First-principles data

formula & symmetry & functional & median energy of the optical transitions [eV] \\
\hline
SnGe6Si & I-4 & HSE12 & 3.977 \\
monoclinic SnSiS2Te2 & P21 & DFT (LDA) & 3.666 \\
Mg2Ga4SnGeN8 & Amm2 & DD-RSH-CAM & 8.752 \\
orthorhombic Ti3Pd3GeSi2 & Imm2 & DFT (r2SCAN) & 2.695 \\